Relaxed structures from a DFT study of gaseous NiF(iPr-amd); name: (N,N'-diisopropylacetamidinato)fluoronickel

They can include metastable forms and fragments. An ion may have rearranged or come apart. Learned potentials proposed many of the starting structures.

The neutral form of NiF(iPr-amd) (8 C, 1 F, 17 H, 2 N and 1 Ni atoms, triplet), relaxed in ωB97X-D3(BJ):
29
pbc="F F F"
Ni 1.654 0.107 1.054
F 3.21 0.821 1.519
C 1.965 2.184 -1.96
C 0.538 1.879 -1.51
C -0.142 3.114 -0.911
N 0.589 0.805 -0.535
C -0.354 -0.05 -0.244
C -1.681 -0.183 -0.938
N 0.009 -0.806 0.819
C -0.762 -1.922 1.341
C -0.421 -3.22 0.6
C -0.486 -2.051 2.837
H 1.98 3.002 -2.696
H 2.578 2.477 -1.093
H 2.427 1.294 -2.414
H -0.042 1.55 -2.392
H -1.176 2.889 -0.606
H 0.411 3.45 -0.019
H -0.168 3.943 -1.636
H -1.861 -1.227 -1.232
H -2.488 0.111 -0.249
H -1.735 0.452 -1.83
H -1.84 -1.716 1.21
H -1.013 -4.066 0.984
H 0.647 -3.456 0.728
H -0.616 -3.127 -0.48
H 0.587 -2.242 3.01
H -0.757 -1.124 3.365
H -1.055 -2.885 3.277

The cation of NiF(iPr-amd) (8 C, 1 F, 17 H, 2 N and 1 Ni atoms, charge +1, quartet), relaxed in ωB97X-D3(BJ):
29
pbc="F F F"
Ni 1.803 0.003 0.763
F 2.926 0.656 1.901
C 1.94 2.152 -2.02
C 0.521 1.881 -1.531
C -0.095 3.09 -0.808
N 0.56 0.779 -0.583
C -0.438 -0.062 -0.291
C -1.802 -0.102 -0.897
N 0.012 -0.866 0.682
C -0.735 -1.95 1.302
C -0.338 -3.254 0.593
C -0.406 -1.971 2.793
H 1.935 2.979 -2.744
H 2.591 2.439 -1.179
H 2.367 1.268 -2.517
H -0.126 1.595 -2.378
H -1.124 2.887 -0.476
H 0.513 3.366 0.067
H -0.118 3.945 -1.499
H -2.054 -1.127 -1.204
H -2.544 0.22 -0.149
H -1.876 0.56 -1.767
H -1.812 -1.769 1.153
H -0.89 -4.09 1.047
H 0.739 -3.448 0.713
H -0.576 -3.226 -0.481
H 0.669 -2.15 2.952
H -0.679 -1.022 3.277
H -0.965 -2.781 3.283

The anion of NiF(iPr-amd) (8 C, 1 F, 17 H, 2 N and 1 Ni atoms, charge -1, doublet), relaxed in ωB97X-D3(BJ):
29
pbc="F F F"
Ni 1.363 -0.523 1.556
F 2.744 -1.145 2.641
C 1.941 1.508 -1.934
C 1.263 2.009 -0.649
C 2.25 2.814 0.2
N 0.772 0.913 0.146
C -0.378 0.293 -0.047
C -1.396 0.679 -1.107
N -0.559 -0.717 0.788
C -1.651 -1.651 0.693
C -1.275 -2.847 -0.196
C -2.016 -2.127 2.103
H 2.37 2.337 -2.526
H 2.748 0.805 -1.667
H 1.222 0.964 -2.569
H 0.444 2.7 -0.945
H 1.749 3.197 1.103
H 3.068 2.156 0.535
H 2.677 3.663 -0.363
H -1.472 -0.111 -1.871
H -2.395 0.801 -0.66
H -1.127 1.616 -1.612
H -2.557 -1.178 0.257
H -2.087 -3.595 -0.25
H -0.371 -3.329 0.209
H -1.042 -2.513 -1.221
H -1.128 -2.573 2.578
H -2.329 -1.273 2.724
H -2.829 -2.874 2.086
